Ru2RhPt [P4mm] was studied in vdW-DF-cx, where its density of states within about 0.4 eV of the Fermi level equals 1.093 states/eV per atom.

C substituting for B in Cr2NiB2 [P4/mbm] (1 in 16) was studied in HISS (remark: doubtful: the run may have ended in a false, metastable or unconverged electronic or spin state), where its density of states within about 0.4 eV of the Fermi level equals 0.314 states/eV per atom.

tetragonal LaNbMnGe2 [I-4m2] was studied in PET-OMat-S (machine-learned potential), where its elastic constant C44 equals 56.76 GPa and its Poisson's ratio (Hill average) equals 0.297.

A neutral C interstitial defect in monoclinic BaSr2Mg [C2/m] (32-atom supercell, referenced to the pure elements) was studied in DFT-HSE06 (remark: doubtful: it includes the strain energy of another functional's geometry), where its defect formation energy equals 1.74 eV.

The (11-20) surface of Nb3VN4 [P3m1] (6.2 Å film) was studied in HSE12+SOC, where its theoretical smallest direct gap equals 0.729 eV.

Within MACE-MPA-0 (machine-learned potential), NbMoSe4 [C2/m] (remark: doubtful: it includes the strain energy of another functional's geometry) is found to have an energy of formation of -0.74 eV/atom.

Within r2SCAN+SOC, a (100)-oriented surface of tetragonal SrLa2Sn2 [P4/mbm] (film 13.5 angstroms in thickness) is found to have a work function of 3.56 eV.

monoclinic InGaAl4N2P4 [Cm] was studied in PBEsol+D3(BJ), where its energy of formation equals -0.54 eV/atom.

Within MACE-MPA-0 (machine-learned potential), monoclinic RhTaO4 [P2/c] (remark: without LO-TO splitting) is found to have a top optical phonon of 720 cm-1.

monoclinic MnSe2O5 [C2/c] was studied in DFT-r2SCAN, where its net moment equals 0.62 μB/atom.

monoclinic SrSeV2O8 [C2/m] was studied in DFT-r2SCAN, where its onset of strong absorption (10 per μm) equals 2.447 eV, its reflectance at 589 nm equals 21.57 %, its refractive index at 589 nm equals 2.735 and its refractive index at 193 nm equals 2.398.

SrScAs [P4/nmm] was studied in DFT-r2SCAN, where its lattice constant a equals 4.277 Å and its lattice constant c equals 9.761 Å.

Within DFT-PBEsol, Cr substituting for Fe (8-fold site) in monoclinic Fe5Al6 [C2/m] (sublattice concentration 1/15) is found to have a lattice constant a of 7.041 Å, a lattice constant b of 11.95 Å, a lattice constant c of 4.008 Å, a mean distance from the doped site to its 8 nearest neighbours of 2.545 Å and a change in volume per atom of 0.619 %.

A (001)-oriented surface of monoclinic VGe2O6 [C2/c] (film 10.4 angstroms in thickness) was studied in HSE12s (remark: doubtful: the run may have ended in a false, metastable or unconverged electronic or spin state), where its theoretical band gap equals 0.00 eV.

Within DFT-HSE06, a (100)-oriented surface of tetragonal NpPd2Si2 [I4/mmm] (film 4.0 angstroms in thickness) (remark: not the ground state) is found to have a net moment of 0.83 μB/atom.

Within HISS+SOC, the (100) surface of BaSrW2O8 [I-4m2] (3.9 Å film) is found to have an electron affinity of 1.96 eV.